TiMo (space group Cmmm) by DFT (PBE) → mass density 7.483 g/cm3, mean distance to the closest neighbouring atom 2.673 Å, a-axis lattice constant 3.176 Å, b lattice parameter 4.674 Å, lattice parameter c 4.300 Å, average distance from the Ti site to its 8 nearest neighbors 2.749 Å
Cd₁₀SSe₈Te (space group #8) by DFT (PBEsol) → mass density 5.595 g/cm3, mean distance to the closest neighbouring atom 2.622 Å, a-axis lattice constant 30.72 Å, b lattice parameter 4.324 Å, lattice parameter c 8.648 Å, lattice parameter β (conventional cell) 98.08 deg
InGa2AlS6 (space group R3) by DFT-LDA → mass density 4.307 g/cm3, mean distance to the closest neighbouring atom 2.382 Å, a-axis lattice constant 6.167 Å, lattice parameter c 16.63 Å, mean distance between the S site and its first-shell neighbors 2.441 Å
BeTeO₄ (space group #82) by DFT (PBEsol) → mass density 3.715 g/cm3, mean distance to the closest neighbouring atom 1.661 Å, a-axis lattice constant 4.953 Å, lattice parameter c 7.310 Å, average distance from the Te site to its 4 nearest neighbors 1.835 Å
PbSnSeTe (space group #156) by DFT-LDA → mass density 5.965 g/cm3, mean distance to the closest neighbouring atom 2.843 Å, lattice parameter c 10.39 Å, average distance from the Sn site to its 4 nearest neighbors 2.976 Å
zincblende CdS, biaxial ε_∥ = -0.75%, (110) plane by DFT (PBEsol) → mass density 4.871 g/cm3, mean distance to the closest neighbouring atom 2.519 Å, distance from cadmium to the closest atom in its first coordination shell 2.519 Å, distance from Cd to its farthest first-shell neighbor 2.521 Å, out-of-plane strain normal to (110) 0.782 % [observed: unstrained CdS (cubic, F-43m): density 4.82 g/cm³]
Ca3Au3SbPAs (space group P-6) by DFT (PBEsol) → mass density 8.280 g/cm3, mean distance to the closest neighbouring atom 2.734 Å, a-axis lattice constant 7.120 Å, lattice parameter c 4.289 Å, average distance from the Au site to its 12 nearest neighbors 3.096 Å
hexagonal close-packed Ir by DFT (PBEsol) → mass density 22.56 g/cm3, mean distance to the closest neighbouring atom 2.707 Å, a-axis lattice constant 2.722 Å, lattice parameter c 4.408 Å, average distance from the Ir site to its 12 nearest neighbors 2.715 Å [observed: Ir (fcc, Fm-3m): density 22550 kg/m³]
Pb2SnHf3O9 (space group P-3m1) by r2SCAN meta-GGA → mass density 9.511 g/cm3, a-axis lattice constant 5.841 Å, average distance from the Hf site to its 6 nearest neighbors 2.068 Å
Co₃Ni₄Fe (space group #10) by DFT (PBE) → mass density 8.829 g/cm3, mean distance to the closest neighbouring atom 2.489 Å, a-axis lattice constant 4.325 Å, b lattice parameter 4.988 Å, lattice parameter c 4.330 Å, lattice parameter β (conventional cell) 109.8 deg
Ti₂CdN₂ (space group #99) by DFT (PBE) → mass density 4.721 g/cm3, mean distance to the closest neighbouring atom 2.065 Å, a-axis lattice constant 3.925 Å
B2 WMo (space group #221), biaxial ε_∥ = +0.75%, (001) plane by DFT (PBE) → mass density 14.46 g/cm3, mean distance to the closest neighbouring atom 2.753 Å, distance from tungsten to the closest atom in its first coordination shell 2.753 Å, distance from W to its farthest first-shell neighbor 2.753 Å, out-of-plane strain normal to (001) -0.527 %
MgZn₂Te₃ (space group #156) by DFT (PBEsol) → mass density 5.012 g/cm3, mean distance to the closest neighbouring atom 2.653 Å, a-axis lattice constant 4.366 Å, lattice parameter c 10.80 Å, average distance from the Te site to its 4 nearest neighbors 2.683 Å
Sc2MnS4 (space group Fd-3m), +1.6% uniaxial strain along [001] by DFT (PBE) → mass density 3.031 g/cm3, mean distance to the closest neighbouring atom 2.461 Å, distance from scandium to the closest atom in its first coordination shell 2.587 Å, distance from Sc to its farthest first-shell neighbor 2.602 Å, mean strain normal to the load axis -0.585 % [observed: unstrained Sc2MnS4 (spinel, Fd-3m): density 3.03 g/cm³]
InGaScAs₃ (space group #156) by DFT (PBE) → mass density 4.580 g/cm3, mean distance to the closest neighbouring atom 2.582 Å, a-axis lattice constant 4.236 Å, lattice parameter c 10.60 Å, average distance from the Sc site to its 4 nearest neighbors 2.638 Å
MgCuO₂ (space group #31) by DFT (PBEsol) → mass density 4.320 g/cm3, mean distance to the closest neighbouring atom 1.942 Å, a-axis lattice constant 3.302 Å, b lattice parameter 5.369 Å, lattice parameter c 5.196 Å, average distance from the Cu site to its 4 nearest neighbors 1.948 Å